We ran r2SCAN molecular dynamics on the recoil ejection of Ir from the surface of clean (111)-oriented iridium surface (outermost iridium atom, bonded to 9 Ir neighbors in the surface, launched outward along the normal with 9.783 eV, 0.76 nm² surface cell at 0 K, one trajectory) and found that its kinetic energy of the Ir along the normal (at 190.19 fs) is 0.80 eV and its kinetic energy of the Ir along the normal (at 250.19 fs) is 0.52 eV.